We ran transition-state theory on ωB97M-V//r2SCAN+rVV10 on the reaction O-H* + Ru(tmm)(CO)3 → O-Ru(CO)3(tmm·H)* (Ru(tmm)(CO)3 = tricarbonyl(trimethylenemethane)ruthenium) at a full inhibitor layer of bis(dimethylamino)dimethylsilane (bound by SiMe2(NMe2)2 + H* → SiC4H12N* + C2H7N; 1.7 per nm²), less one molecule per cell, on non-crystalline HfO$_{2}$ with 6.7 surface OH groups per square nanometer (at a gas pressure of 10 Pa, in a 1.19 nm² simulation cell) (remark: not checked against measurements; one patch of a glass that a learned potential made; the product can fall back, so it assumes a further step that takes 1 s; with estimated vibrations) and found that its log10 of the net rate per site in s⁻¹ at 150 °C, for this reaction in the absence of competing ones is -9.8, its log10 of the net rate per site in s⁻¹ at 250 °C, for this reaction in the absence of competing ones is -10.0 and its log10 of the net rate per site in s⁻¹ at 350 °C, for this reaction in the absence of competing ones is -10.7. We ran transition-state theory on rev-vdW-DF2//r2SCAN+rVV10 on the reaction Ru(tmm)(CO)3 → Ru(tmm)(CO)2* + CO (Ru(tmm)(CO)3 = tricarbonyl(trimethylenemethane)ruthenium) at a full inhibitor layer of (dimethylamino)trimethylsilane (bound by SiMe3(NMe2) + H* → SiC3H9* + C2H7N; 2.8 per nm²) on amorphous SiO2 with 4.1 OH per nm² (1.45 nm² cell, gas at 10 Pa) (remark: not checked against measurements; from a constrained structure, not a true saddle; one patch of a glass that a learned potential made; the final products' energy is unknown; the slab has a lower form; with estimated vibrations) and found that its log10 of the net rate per site in s⁻¹ at 150 °C, for this reaction in the absence of competing ones is -39.2, its log10 of the net rate per site in s⁻¹ at 250 °C, for this reaction in the absence of competing ones is -32.1 and its log10 of the net rate per site in s⁻¹ at 350 °C, for this reaction in the absence of competing ones is -27.2. When the reaction C3H9Si* + H2 → C3H10Si + H* at a full inhibitor layer of (dimethylamino)trimethylsilane (bound by SiMe3(NMe2) + H* → SiC3H9* + C2H7N; 2.0 per nm²) on β-Si$_{3}$N$_{4}$(0001) with surface group densities of 6.0 nm⁻² (OH) and 6.0 nm⁻² (NH) (at a gas pressure of 10 Pa, in a 1.50 nm² simulation cell) is calculated with transition-state theory on rev-vdW-DF2//r2SCAN+rVV10 (remark: r2SCAN+rVV10 missed its lab check on layers' densities and losses; the slab has a lower form), the log10 of the net rate per site in s⁻¹ at 150 °C, for this reaction in the absence of competing ones is -27.8, the log10 of the net rate per site in s⁻¹ at 250 °C, for this reaction in the absence of competing ones is -21.9, the log10 of the net rate per site in s⁻¹ at 350 °C, for this reaction in the absence of competing ones is -18.0 and the log10 of the net rate per site in s⁻¹ at 450 °C, for this reaction in the absence of competing ones is -15.1. When the reaction HfCp(NMe2)3 → C11H22HfN3* + H* (by C-H scission; HfCp(NMe2)3 = (cyclopentadienyl)tris(dimethylamido)hafnium) at a full inhibitor layer of hexanethiol (bound by HexSH → C6H13S* + ½ H2; 5.7 per nm²), less one molecule per cell, on clean ruthenium (0001) surface (at a gas pressure of 10 Pa, in a 1.57 nm² simulation cell) is calculated with transition-state theory on rev-vdW-DF2//r2SCAN+rVV10 (remark: not checked against measurements; from a constrained structure, not a true saddle; the final products' energy is unknown; with estimated vibrations), the log10 of the net rate per site in s⁻¹ at 150 °C, for this reaction in the absence of competing ones is -60.9, the log10 of the net rate per site in s⁻¹ at 250 °C, for this reaction in the absence of competing ones is -50.6 and the log10 of the net rate per site in s⁻¹ at 350 °C, for this reaction in the absence of competing ones is -43.6. When the reaction [S]* + TaCl5 → Cl* + [S]TaCl4* at a full inhibitor layer of butanethiol (bound by BuSH → C4H9* + S* + ½ H2; 2.7 per nm²) on bare W(110) (1.48 nm² cell, gas at 10 Pa) is calculated with transition-state theory on r2SCAN+rVV10 (remark: not checked against measurements; an unconfirmed saddle; the product can fall back, so it assumes a further step that takes 1 s; the separated products may be too high; with estimated vibrations), the log10 of the net rate per site in s⁻¹ at 250 °C, for this reaction in the absence of competing ones is -11.2, the log10 of the net rate per site in s⁻¹ at 400 °C, for this reaction in the absence of competing ones is -11.9 and the log10 of the net rate per site in s⁻¹ at 550 °C, for this reaction in the absence of competing ones is -12.3. When the reaction [C5H7O2]* + AlMe2(OiPr) → Me* + [C5H7O2]AlMe(OiPr)* (AlMe2(OiPr) = isopropoxodimethylaluminium) at a full inhibitor layer of acetylacetone (enol) (bound by Hacac + OH* → C5H7O2* + H2O; 3.6 per nm²), less one molecule per cell, on amorphous Al2O3 with 7.2 OH per nm² (1.11 nm² cell, gas at 10 Pa) is calculated with transition-state theory on optB88-vdW//r2SCAN+rVV10 (remark: not checked against measurements; a higher saddle may lie on the way; one patch of a glass that a learned potential made; the product can fall back, so it assumes a further step that takes 1 s; the slab has a lower form; with estimated vibrations), the log10 of the net rate per site in s⁻¹ at 150 °C, for this reaction in the absence of competing ones is -6.1, the log10 of the net rate per site in s⁻¹ at 250 °C, for this reaction in the absence of competing ones is -8.0 and the log10 of the net rate per site in s⁻¹ at 350 °C, for this reaction in the absence of competing ones is -9.4.